Compound & Symmetry & System & Method & Remark & E_surf [J m⁻²] \\
\hline
orthorhombic boron diselenide (BSe2) & No. 62 & (001) surface plane & r²SCAN & - & 0.0 \\
Fe9Si & R-3m & (11-20) surface & r²SCAN & - & 2.4 \\
(2-1-12) trigonal Be6Al2O9 surface & No. 162 & - & r²SCAN & - & 1.8 \\
monoclinic cobalt monosilicide (CoSi) & No. 14 & (10-1) surface plane, spin polarisation off & r²SCAN & - & 2.0 \\
(211) cubic Be13Si3B6C2 surface & No. 217 & - & r²SCAN & may be polar & 2.2 \\
(01-11) trigonal Hf3TaFe8 surface & No. 156 & - & r²SCAN & - & 2.7 \\
(10-12) hexagonal LaGaAl surface & No. 194 & - & r²SCAN & - & 1.0 \\
(11-22) trigonal BaMgO2 surface & No. 152 & - & r²SCAN & - & 1.1 \\
(211) tetragonal Li2LaV2O6 surface & No. 123 & - & r²SCAN & - & 1.2 \\
(010) orthorhombic Th2NiC surface & No. 63 & spin polarisation off & r²SCAN & - & 1.1 \\
(10-10) hexagonal Ca3Si4 surface & No. 176 & - & r²SCAN & may be polar & 1.0 \\
(10-14) rhombohedral Ba2NiIrO6 surface & No. 166 & - & r²SCAN & - & 0.9 \\
(01-12) trigonal CaMnBeAs2 surface & No. 156 & - & r²SCAN & - & 0.7 \\
(111) cubic Zn11P6S2 surface & No. 217 & - & r2SCAN+rVV10 & may be polar & 0.8 \\
Co2NiGa3 & P-3m1 & (11-20) surface & r²SCAN & - & 1.5 \\
(001) orthorhombic K4Na2Hg3PbSn2 surface & No. 63 & - & r2SCAN+rVV10 & - & 0.2 \\